tetragonal HfIr2Cu (P4/mmm) by DFT (r2SCAN) → mean Bader basin volume (Hf) 11.3 Å³, mean Bader basin volume (Ir) 18.4 Å³, mean Bader basin volume (Cu) 11.2 Å³
monoclinic Na3Mg2SbO6 (C2/m) by DFT (r2SCAN) → electrons per atom (filled shells, Sb 5s) 0.7, band centre from the valence band top (filled shells, Sb 5s) -6.83 eV, electrons per atom (filled shells, Sb 5p) 1.1, band centre from the valence band top (filled shells, Sb 5p) -3.67 eV, electrons per atom (filled shells, O 2p) 5.3, band centre from the valence band top (filled shells, O 2p) -1.45 eV
C7H5Cl2O2Re (P21/m) by r²SCAN+rVV10 shifted to the HSE06 gap → refractive index at 589 nm (at 15° from a) 1.89, refractive index at 589 nm (along b) 2.02, refractive index at 589 nm (at 31° from c) 2.05
Y2RuIr (Fm-3m) by DFT (r2SCAN) → reflectance (450 nm) 33 %, reflectance (550 nm) 38 %, reflectance (633 nm) 57 %, reflectance (650 nm) 60 %
tetragonal Sc2NiCuC (P4/mmm) by DFT (r2SCAN) → resistivity times mean free path along worst axis 13.3 ×10⁻¹⁶ Ω m²
monoclinic HgPdS2 (C2/c) by r²SCAN+rVV10 → mean Bader basin volume (Hg) 25.7 Å³, mean Bader basin volume (Pd) 19.6 Å³, mean Bader basin volume (S) 24.9 Å³
orthorhombic CoAsTe (Pbca) by r²SCAN shifted to the HSE06 gap → refractive index at 589 nm (along a) 5.55, refractive index at 589 nm (along b) 5.19, refractive index at 589 nm (along c) 5.62
tetragonal Sc5Mg4Ti (P4/mmm) by DFT (r2SCAN) → nearest neighbours (Sc–Ti) 3.02 Å, nearest neighbours (Sc–Mg) 3.19 Å